First-principles data

cubic copper (Fm3̄m), Mn on Cu's site at the intrinsic stacking fault on (111) by r2SCAN (remark: not checked against measurements) -> E_seg at the site nearest the fault plane, negative for binding -0.014 eV
Mo (Im-3m), Li on Mo's site at the top of the slip by 1/2[11-1] on (112) by RPBE on r2SCAN geometries (remark: not checked against measurements) -> E_seg at the site nearest the fault plane, negative for binding -0.456 eV
Pt (Fm-3m), Te on Pt's site at the top of the slip by 1/6[11-2] on (111) by RPBE on r2SCAN geometries (remark: not checked against measurements) -> E_seg at the site nearest the fault plane, negative for binding -0.286 eV
hexagonal silicon (P6₃/mmc), Sn on Si's site at the I3 (T2) stacking fault on (0001), charge 0 by HSE06 on r2SCAN geometries (VASP) (remark: not checked against measurements) -> E_seg at the site nearest the fault plane, negative for binding 0.010 eV
cubic indium arsenide (F4̄3m), interstitial Na at the antiphase boundary on (110), after sliding sideways from the ideal structure, charge +1 by r2SCAN (remark: not checked against measurements) -> segregation energy at the lowest-energy site in the fault (negative = bound) 0.071 eV, minimum segregation energy among sites near the fault, negative if attractive -0.020 eV
hexagonal ruthenium (P6₃/mmc), Mg on Ru's site at the coherent twin boundary on (10-12) by PBEsol on r2SCAN geometries (remark: not checked against measurements; the reference site may not be converged) -> ΔE_seg (smaller-volume site in the fault plane, negative = segregation favored) -0.171 eV, minimum segregation energy among sites near the fault, negative if attractive -0.497 eV
one indium atom incorporated on the silicon sublattice in the outermost plane of the silicon-terminated (011) face of IrSi, axes b < a < c by rev-vdW-DF2 (remark: this method missed its lab check on pure metals; reference state: a whole plane shifted sideways, so it may depend on the slab's size) -> segregation energy relative to the equivalent site 4.5 Å below the surface (negative if this site is favored) -1.40 eV
cubic zinc telluride (F4̄3m), S on Te's site at the intrinsic stacking fault on (111), charge 0 by PBEsol on r2SCAN geometries (remark: not checked against measurements) -> E_seg at the site nearest the fault plane, negative for binding 0.016 eV, minimum segregation energy among sites near the fault, negative if attractive 0.006 eV
one oxygen atom substituting for nickel in the uppermost plane of the nickel-terminated (100) face of delta-Ni₂Si, axes b < a < c, O relaxes off the site by BEEF-vdW on rescaled rev-vdW-DF2 geometries (remark: the same calculation in rev-vdW-DF2 missed its lab check on pure metals) -> segregation energy relative to the equivalent site 4.4 Å below the surface (negative if this site is favored) -2.21 eV
cubic titanium nitride (Fm3̄m), Co on Ti's site at the top of the slip by 1/2[1-10] on (110) by PBEsol on r2SCAN geometries (remark: not checked against measurements) -> E_seg at the site nearest the fault plane, negative for binding -0.759 eV
cubic gallium phosphide (F4̄3m), Sb on P's site at the coherent twin boundary on (111), a rotation twin, charge 0 by HSE06 on r2SCAN geometries (VASP) (remark: not checked against measurements) -> E_seg at the site nearest the fault plane, negative for binding -0.026 eV
Al (Fm-3m), Ca on Al's site at the coherent twin boundary on (111) by RPBE on rescaled r2SCAN geometries (VASP) (remark: not checked against measurements; the reference site may not be converged) -> E_seg at the site nearest the fault plane, negative for binding -0.051 eV, minimum segregation energy among sites near the fault, negative if attractive -0.116 eV
Ag (Fm-3m), Hf on Ag's site at the intrinsic stacking fault on (111) by PBEsol on rescaled r2SCAN geometries (VASP) (remark: not checked against measurements) -> E_seg at the site nearest the fault plane, negative for binding 0.025 eV, minimum segregation energy among sites near the fault, negative if attractive 0.002 eV
cubic ruthenium aluminide (Pm3̄m), V on Al's site at the antiphase boundary on (112), with a shift of 1/2[11-1], after sliding sideways from the ideal structure by RPBE on r2SCAN geometries (remark: not checked against measurements) -> E_seg at the site nearest the fault plane, negative for binding 0.034 eV
cubic indium phosphide (F4̄3m), S on P's site at the intrinsic stacking fault on (111), charge +1 by PBEsol on rescaled r2SCAN geometries (VASP) (remark: not checked against measurements; uncertain by about 0.005 eV from the potential step across the fault) -> dopant segregation energy at the site closest to the fault plane, taken from the side of the polar fault with the lower dopant energy, negative values meaning segregation is favored 0.007 eV, dopant segregation energy at the most favorable site near the fault, taken from the side of the polar fault with the lower dopant energy, negative values meaning segregation is favored -0.006 eV
cubic gallium arsenide (F4̄3m), Be on Ga's site at the coherent twin boundary on (111), a rotation twin, charge -1 by HSE06 on r2SCAN geometries (VASP) (remark: not checked against measurements; uncertain by about 0.005 eV from the potential step across the fault) -> dopant segregation energy at the site closest to the fault plane, taken from the side of the polar fault with the lower dopant energy, negative values meaning segregation is favored 0.028 eV, dopant segregation energy at the most favorable site near the fault, taken from the side of the polar fault with the lower dopant energy, negative values meaning segregation is favored -0.001 eV
cubic silicon carbide (F4̄3m), P on C's site at the antiphase boundary on (110), after sliding sideways from the ideal structure, charge +1 by PBEsol on r2SCAN geometries (remark: not checked against measurements; the reference site may not be converged) -> E_seg at the site nearest the fault plane, negative for binding -1.288 eV
hexagonal aluminum nitride (P6₃mc), Fe on Al's site at the inversion domain boundary of the type IDB* on (10-10), charge 0 by r2SCAN (remark: not checked against measurements) -> E_seg at the site nearest the fault plane, negative for binding -0.021 eV
AlAs (F-43m), In on Al's site at the intrinsic stacking fault on (111), charge 0 by HSE06 on r2SCAN geometries (remark: not checked against measurements) -> E_seg at the site nearest the fault plane, negative for binding -0.014 eV
hexagonal zirconium (P6₃/mmc), Zr vacancy at the I2 stacking fault on (0001) by PBEsol on r2SCAN geometries (remark: not checked against measurements) -> E_seg at the site nearest the fault plane, negative for binding 0.102 eV, minimum segregation energy among sites near the fault, negative if attractive -0.040 eV
cubic iridium (Fm3̄m), Rh on Ir's site at the intrinsic stacking fault on (111) by RPBE on r2SCAN geometries (remark: not checked against measurements) -> E_seg at the site nearest the fault plane, negative for binding -0.046 eV
one Sn atom filling a single Pt vacancy 1.0 Å beneath the Si-terminated (011) facet of PtSi, axes b < a < c, Sn relaxes off the site by BEEF-vdW on rescaled rev-vdW-DF2 geometries (remark: the same calculation in rev-vdW-DF2 missed its lab check on pure metals; reference state: metastable, as a structure with a displaced host atom lies lower) -> segregation energy relative to the equivalent site 4.0 Å below the surface (negative if this site is favored) -2.62 eV
Ta (Im-3m), In on Ta's site at the top of the slip by 1/2[1-11] on (110) by RPBE on r2SCAN geometries (remark: not checked against measurements) -> E_seg at the site nearest the fault plane, negative for binding -0.007 eV
cubic tungsten (Im3̄m), Zn on W's site at the coherent twin boundary on (112) by r2SCAN (remark: not checked against measurements) -> E_seg at the site nearest the fault plane, negative for binding 0.078 eV, minimum segregation energy among sites near the fault, negative if attractive -0.380 eV